First-principles data

We ran HSE06 hybrid DFT on Tl2OsO5 [P21/c] and found that its calculated direct band gap is 1.27 eV.

We ran HSE06 hybrid DFT on Gd7ScSi6O24 [R3] and found that its calculated direct band gap is 6.54 eV.

We ran HSE06 hybrid DFT on SeS3 [P21] and found that its calculated direct band gap is 2.89 eV.

When KNbO3 [P21/c] is calculated with DFT (PBEsol), the calculated direct band gap is 3.73 eV.

When Ge3As2Te6 [R-3m] is calculated with HSE06 hybrid DFT, the calculated direct band gap is 0.51 eV and the calculated band gap including spin-orbit coupling is 0.25 eV.

We ran HSE06 hybrid DFT on CaScAl3O7 [P21/c] and found that its calculated direct band gap is 5.54 eV and its density is 3.08 g cm⁻³.

We ran HSE06 hybrid DFT on YGaS2 [R-3m] and found that its calculated direct band gap is 2.48 eV and its calculated band gap including spin-orbit coupling is 1.36 eV.

When Rb5Ba3WSb3O16 [P1] is calculated with HSE06 hybrid DFT, the calculated direct band gap is 4.81 eV and the calculated band gap including spin-orbit coupling is 4.81 eV.

We ran HSE06 hybrid DFT on CaCoO(AsO4) [C2/c] and found that its calculated direct band gap is 3.17 eV.

We ran HSE06 hybrid DFT on In2Ga2V2O11 [P321] and found that its calculated direct band gap is 4.66 eV and its calculated band gap including spin-orbit coupling is 4.55 eV.

In the lab, KTa0.5Nb0.5O3 (alloy) shows a band gap of 3.6 eV. When K2TaNbO6 [Cm] is calculated with HSE06 hybrid DFT, the calculated direct band gap is 3.97 eV, the calculated band gap including spin-orbit coupling is 3.67 eV, the density is 5.80 g cm⁻³ and the formation energy ΔEcp relative to the most competing phases is 1 meV/atom.

When CsTaWN4 [P63] is calculated with HSE06 hybrid DFT, the calculated direct band gap is 2.70 eV.

When Ba3Ir2O9 [P63/mmc] is calculated with HSE06 hybrid DFT, the calculated direct band gap is 2.25 eV.

We ran HSE06 hybrid DFT on EuTa7O19 [P-6c2] and found that its calculated direct band gap is 2.75 eV.

When TlV3O8 [P21/m] is calculated with HSE06 hybrid DFT, the calculated direct band gap is 2.62 eV and the calculated band gap including spin-orbit coupling is 2.62 eV.

We ran HSE06 hybrid DFT on AgMg2GaSe4 [Pmn21] and found that its calculated direct band gap is 2.56 eV and its calculated band gap including spin-orbit coupling is 2.47 eV.